When a thin (001)-oriented layer of Li4NH (about 10 Å thick) is calculated with DFT (r2SCAN), the EA is 1.22 eV.